## gaseous Fe(CO)3(py), name: tricarbonyl(pyridine)iron
ωB97M-V//ωB97X-D3(BJ) results
Fe 3d share of the orbital emptied by vertical ionization: 56 %
C 2p share of the orbital emptied by vertical ionization: 22 %
O 2p share of the orbital emptied by vertical ionization: 16 %
root-mean-square radius of the orbital emptied by vertical ionization: 1.6 Å